DFT results

Calculations on the ligand transfer F* + Si(CH3)3(OCH3) → OCH3* + SiF(CH3)3, which hands OCH3 to a top Si atom (originally bonded to 3 O and 1 F) on α-cristobalite SiO2(101) with 4.9 F per nm² (1.63 nm² cell) with RPBE//r2SCAN+rVV10 (remark: not checked against measurements) yield an adsorption energy before reaction (negative if bound) of 0.32 eV, a reaction energy (from the separated reactants to the separated products) of -0.19 eV, a reaction energy (from the separated reactants to the adsorbed products, before desorption) of 0.03 eV and a desorption energy of the gaseous product of -0.22 eV.
Calculations on the reaction O-H* + In(acac)3 → O-In(acac)2* + Hacac (first ligand exchange) on hydroxylated rutile SnO2(110), with 4.7 terminal OH and 4.7 bridging OH per nm² (1.29 nm² cell) with rev-vdW-DF2//r2SCAN+rVV10 (remark: not checked against measurements; sensitive to the slab's thickness) yield an adsorption energy before reaction (negative if bound) of -1.15 eV, a reaction energy (from the separated reactants to the separated products) of -0.44 eV, a reaction energy (from the separated reactants to the separated products, at the best site found) of -0.61 eV, a reaction energy (from the separated reactants to the adsorbed products, before desorption) of -1.10 eV and a desorption energy of the gaseous product of 0.65 eV.
With RPBE//r2SCAN+rVV10, we obtain for the etch step (*Ge)2GeF2 + Cl2(g) → (*Ge)GeClF2 + *GeCl (Cl2 breaking the Ge-Ge back bond; once the site has reacted with 1 F2) on (111) surface of germanium with one F atop every top-layer Ge atom (1.25 nm² surface cell) (remark: not checked against measurements; an adsorbed atom starts beneath the surface) an adsorption energy before reaction (negative if bound) of 0.20 eV and a reaction energy (from the separated reactants to the product, at the best site found) of -0.79 eV.
With rev-vdW-DF2//r2SCAN+rVV10, we obtain for the reaction GaCH3(g) + H* → GaH(CH3)* (insertion in a surface bond) at a surface Sn atom next to Ge on Ge(001) surface with a 2×1 surface unit cell and H termination (2.56 nm² surface cell) (remark: not checked against measurements) an adsorption energy before reaction (negative if bound) of -0.40 eV and a reaction energy (from the separated reactants to the product) of -1.38 eV.
With RPBE//r2SCAN+rVV10, we obtain for the etch step (*C)2(*CH)CH + HF(g) → (*C)2(*CH)CF + H2(g) (HF replacing H) on diamond(100)-(2×1) with each dimer atom capped by one H (1.01 nm² surface cell) (remark: not checked against measurements) an adsorption energy before reaction (negative if bound) of 0.03 eV, a reaction energy (from the separated reactants to the separated products) of 0.82 eV, a reaction energy (from the separated reactants to the adsorbed products, before desorption) of 0.82 eV and a desorption energy of the gaseous product of 0.00 eV.
With RPBE//r2SCAN+rVV10, we obtain for the reaction O-H* + Sn(OMe)4 → O-Sn(OMe)3* + MeOH (first ligand exchange) on amorphous InGaZnO4 with 6.9 × 10¹⁴ OH groups/cm² (1.16 nm² supercell) (remark: not checked against measurements; one patch of a glass that a learned potential made) an adsorption energy before reaction (negative if bound) of -0.43 eV, a reaction energy (from the separated reactants to the separated products) of -0.11 eV, a reaction energy (from the separated reactants to the separated products, at the best site found) of -0.42 eV, a reaction energy (from the separated reactants to the adsorbed products, before desorption) of -0.10 eV and a desorption energy of the gaseous product of -0.01 eV.
With rev-vdW-DF2//r2SCAN+rVV10, we obtain for the ligand transfer F* + SiCl(CH3)3 → Cl* + SiF(CH3)3, which hands Cl to a top Si atom (originally bonded to 3 N and 1 F) on Si3N4(0001) (beta phase) with surface concentrations of 6.0 × 10¹⁴ F/cm² and 6.0 × 10¹⁴ NH/cm² (1.50 nm² surface cell) (remark: not checked against measurements) an adsorption energy before reaction (negative if bound) of -0.39 eV, a reaction energy (from the separated reactants to the separated products) of 0.23 eV, a reaction energy (from the separated reactants to the adsorbed products, before desorption) of -0.26 eV and a desorption energy of the gaseous product of 0.49 eV.
With rev-vdW-DF2//r2SCAN+rVV10, we obtain for the reaction Si3H8(g) → SiH(SiH3)2* + H* (dissociative adsorption) at two neighbouring atoms of a step's edge (bare Si and bare Si) on otherwise hydrogen-terminated Si(001) 2x1 surface with non-rebonded SB-type steps (4.73 nm² surface cell) (remark: not checked against measurements; its electronic state is in doubt) an adsorption energy before reaction (negative if bound) of -0.49 eV.
Calculations on the ligand transfer F* + AlH(CH3)2 → H* + AlF(CH3)2, which hands H to a top Zr atom (originally bonded to 5 F and 3 O) on fluorinated monoclinic ZrO2(-111) surface at a F coverage of 18.0 nm⁻² (1.33 nm² surface cell) with r2SCAN+rVV10 (remark: not checked against measurements; the starting site has a lower form; the surface is metastable, as it has a lower form) yield an adsorption energy before reaction (negative if bound) of -1.73 eV, a reaction energy (from the separated reactants to the adsorbed products, before desorption) of -1.17 eV and a reaction energy (from the separated reactants to the separated products, in the surface's lowest form found) of -0.02 eV.
Calculations on the reaction H2 → H* + H* (dissociative adsorption) on bare monoclinic HfO2(-111) (1.31 nm² cell) with rev-vdW-DF2//r2SCAN+rVV10 (remark: not checked against measurements) yield an adsorption energy before reaction (negative if bound) of -0.16 eV, a reaction energy (from the separated reactants to the product) of 0.31 eV and a reaction energy (from the separated reactants to the product, at the best site found) of 0.28 eV.
With rev-vdW-DF2//r2SCAN+rVV10, we obtain for the ligand transfer F* + Al(CH3)3 → CH3* + AlF(CH3)2, which hands CH3 to a top La atom (originally bonded to 9 F; already with 1 CH3 in place of as many F) on LaF3(0001) facet (1.33 nm² surface cell) (remark: not checked against measurements) an adsorption energy before reaction (negative if bound) of -1.21 eV and a reaction energy (from the separated reactants to the adsorbed products, before desorption) of 0.03 eV.
With ωB97M-V//r2SCAN+rVV10, we obtain for the reaction H2(g) + Cl* → H* + HCl(g) (exchange with a surface group; the molecule's H atom bonds to the surface group's Cl atom, and the rest of the molecule stays on the surface) at a surface Ga atom on otherwise unpassivated GaAs(110) surface (H bonded to a neighbouring As, A = 1.35 nm² per cell) (remark: not checked against measurements) an adsorption energy before reaction (negative if bound) of -0.15 eV and a reaction energy (from the separated reactants to the separated products) of 1.09 eV.
Calculations on the ligand transfer F* + SnCl4 → Cl* + SnFCl3, which hands Cl to a top Al atom (originally bonded to 6 F) on six-coordinate site of α-AlF3(01-12) (1.92 nm² surface cell) with rev-vdW-DF2//r2SCAN+rVV10 (remark: not checked against measurements) yield an adsorption energy before reaction (negative if bound) of -1.11 eV, a reaction energy (from the separated reactants to the separated products) of 0.68 eV, a reaction energy (from the separated reactants to the adsorbed products, before desorption) of -1.00 eV and a desorption energy of the gaseous product of 1.67 eV.
With rev-vdW-DF2//r2SCAN+rVV10, we obtain for the reaction O-H* + Zr(NMe2)4 → O-Zr(NMe2)3* + HNMe2 (first ligand exchange) on chlorinated α-Al2O3(0001), with 5.1 terminal Cl and 5.1 bridging OH per nm² (1.37 nm² surface cell) (remark: not checked against measurements) an adsorption energy before reaction (negative if bound) of -1.04 eV, a reaction energy (from the separated reactants to the separated products, at the best site found) of -0.74 eV and a reaction energy (from the separated reactants to the adsorbed products, before desorption) of 0.89 eV.
With r2SCAN+rVV10, we obtain for the reaction BH3(g) → BH2* + H* (dissociative adsorption; BH2 goes to the Ge atom and H to the Si atom) at the two atoms of one dimer (bare Si and bare Ge) on Si0.5Ge0.5 (001) 2x1, clean, fully strained to Si, in-plane strain −2.0% (2.36 nm² surface cell) (remark: not checked against measurements; one random arrangement of the alloy) an adsorption energy before reaction (negative if bound) of -1.78 eV.
With rev-vdW-DF2//r2SCAN+rVV10, we obtain for the reaction Ga(C2H5)3(g) → Ga(C2H5)2* + C2H5* (dissociative adsorption; Ga(C2H5)2 goes to the Sb atom and C2H5 to the Al atom) at two bonded surface atoms (bare Al and bare Sb) on clean (110) surface of AlSb (1.61 nm² surface cell) (remark: not checked against measurements) an adsorption energy before reaction (negative if bound) of -1.01 eV and a reaction energy (from the separated reactants to the product) of -1.53 eV.
Calculations on the etch step *Ti + *OH + HCl(g) → *Ti-Cl + H2O(g) (HCl turning OH into H2O; once the site has reacted with 1 HCl) on bare anatase TiO2(001) (1.28 nm² cell) with HSE06-D3(BJ)//r2SCAN+rVV10 (remark: not checked against measurements; the surface is metastable, as it has a lower form) yield an adsorption energy before reaction (negative if bound) of -0.42 eV.